{"compound": "zinc-blende GaAs", "space_group": "F-43m", "system": "C on Ga's site, charge -1, no free-carrier scattering", "method": "PBEsol (partly with r²SCAN force constants) + T-matrix and Boltzmann transport", "remark": "the same calculation in r2SCAN missed its lab check on dopants that give free carriers; the defect's scattering is probably a little low; from a small supercell, whose images affect the defect strongly; the force constants are rough", "threshold defect concentration (lowering the lattice thermal conductivity at 300 K by 10%) [cm⁻³]": 1.5e+19, "threshold defect concentration (lowering the lattice thermal conductivity at 300 K by 50%) [cm⁻³]": 2.1e+20}
{"compound": "4H-SiC", "space_group": "P63mc", "system": "Sn on C's site, 4H polytype, hexagonal (h) C site, charge +1, 1 unpaired electron, no free-carrier scattering, averaged over directions", "method": "HSE06 (partly with r²SCAN force constants) + T-matrix and Boltzmann transport", "remark": "the same calculation in r2SCAN missed its lab check on dopants that give free carriers; the defect's scattering is probably a little low; leaves out scattering by the defect's spin or reorientation; rough, as its electronic state depends on the k-points", "threshold defect concentration (lowering the lattice thermal conductivity at 300 K by 10%) [cm⁻³]": 8.7e+17, "threshold defect concentration (lowering the lattice thermal conductivity at 300 K by 50%) [cm⁻³]": 2e+19}
{"compound": "AlN", "system": "substitutional Ba on the Al site (Ba_Al), charge state -1, free-carrier scattering neglected, directionally averaged", "method": "PBEsol (partly with r²SCAN force constants) + T-matrix and Boltzmann transport", "remark": "the same calculation in r2SCAN missed its lab check on dopants that give free carriers; the defect's scattering is probably a little low; from a small supercell, whose images affect the defect strongly", "threshold defect concentration (lowering the lattice thermal conductivity at 300 K by 10%) [cm⁻³]": 1.5e+18, "threshold defect concentration (lowering the lattice thermal conductivity at 300 K by 50%) [cm⁻³]": 3.1e+19}
{"compound": "α-Al2O3", "system": "substitutional H on the O site (H_O), charge state +1, free-carrier scattering neglected, directionally averaged", "method": "PBEsol (partly with r²SCAN force constants) + T-matrix and Boltzmann transport", "remark": "the same calculation in r2SCAN missed its lab check on dopants that give free carriers; the defect's scattering is probably a little low", "threshold defect concentration (lowering the lattice thermal conductivity at 300 K by 10%) [cm⁻³]": 1.2e+20}
{"compound": "zinc-blende GeSi", "system": "substitutional Sn on the Ge site (Sn_Ge), ordered cell, neutral defect", "method": "PBEsol (partly with r²SCAN force constants) + T-matrix and Boltzmann transport", "remark": "the same calculation in r2SCAN missed its lab check; the real, disordered material conducts heat much less well", "threshold defect concentration (lowering the lattice thermal conductivity at 300 K by 10%) [cm⁻³]": 9.5e+18, "threshold defect concentration (lowering the lattice thermal conductivity at 300 K by 50%) [cm⁻³]": 1.8e+20}
{"compound": "rutile SnO2", "system": "substitutional Ca on the Sn site (Ca_Sn), charge state -2, free-carrier scattering neglected, directionally averaged", "method": "r²SCAN + T-matrix and Boltzmann transport", "remark": "this method missed its lab check on dopants that give free carriers; the defect's scattering is probably a little low", "threshold defect concentration (lowering the lattice thermal conductivity at 300 K by 10%) [cm⁻³]": 3.9e+19, "threshold defect concentration (lowering the lattice thermal conductivity at 300 K by 50%) [cm⁻³]": 6.1e+20}
{"compound": "cubic BAs", "space_group": "F-43m", "system": "interstitial O, neutral", "method": "PBEsol (partly with r²SCAN force constants) + T-matrix and Boltzmann transport", "remark": "the same calculation in r2SCAN missed its lab check; from a small supercell, whose images affect the defect strongly; rough, as an atom is too loosely held to be harmonic", "threshold defect concentration (lowering the lattice thermal conductivity at 300 K by 10%) [cm⁻³]": 1.1e+18, "threshold defect concentration (lowering the lattice thermal conductivity at 300 K by 50%) [cm⁻³]": 1.2e+19}
{"compound": "Ge", "system": "Sb on a lattice site (Sb_Ge), charge state +1, free-carrier scattering neglected", "method": "PBEsol (partly with r²SCAN force constants) + T-matrix and Boltzmann transport", "remark": "the same calculation in r2SCAN missed its lab check on dopants that give free carriers; the host's gap nearly or wholly closes in this functional", "threshold defect concentration (lowering the lattice thermal conductivity at 300 K by 10%) [cm⁻³]": 4.9e+19}
{"compound": "GaN", "system": "substitutional Bi on the Ga site (Bi_Ga), neutral defect, directionally averaged", "method": "r²SCAN + T-matrix and Boltzmann transport", "remark": "this method missed its lab check", "threshold defect concentration (lowering the lattice thermal conductivity at 300 K by 10%) [cm⁻³]": 1.5e+18, "threshold defect concentration (lowering the lattice thermal conductivity at 300 K by 50%) [cm⁻³]": 3.8e+19}
{"compound": "diamond (C)", "system": "In on a lattice site (In_C), +1 charge state with 2 unpaired e⁻, excluding scattering by free carriers", "method": "PBEsol (partly with r²SCAN force constants) + T-matrix and Boltzmann transport", "remark": "the same calculation in r2SCAN missed its lab check on dopants that give free carriers; leaves out scattering by the defect's spin or reorientation; rough, as its spin state depends on the k-points", "threshold defect concentration (lowering the lattice thermal conductivity at 300 K by 10%) [cm⁻³]": 7.2e+17, "threshold defect concentration (lowering the lattice thermal conductivity at 300 K by 50%) [cm⁻³]": 1.1e+19}
{"compound": "Si", "system": "interstitial F atom (F_i), charge state -1, free-carrier scattering neglected", "method": "r²SCAN + T-matrix and Boltzmann transport", "remark": "this method missed its lab check on dopants that give free carriers", "threshold defect concentration (lowering the lattice thermal conductivity at 300 K by 10%) [cm⁻³]": 9.9e+18, "threshold defect concentration (lowering the lattice thermal conductivity at 300 K by 50%) [cm⁻³]": 2.7e+20}
{"compound": "beta-Si3N4", "system": "substitutional Hf on the Si site (Hf_Si), neutral defect, directionally averaged", "method": "HSE06 (partly with r²SCAN force constants) + T-matrix and Boltzmann transport", "remark": "the same calculation in r2SCAN missed its lab check; this method makes the pure crystal's conductivity far too high; a defect's relative effect may be much too large", "threshold defect concentration (lowering the lattice thermal conductivity at 300 K by 10%) [cm⁻³]": 1.4e+18, "threshold defect concentration (lowering the lattice thermal conductivity at 300 K by 50%) [cm⁻³]": 2.6e+19}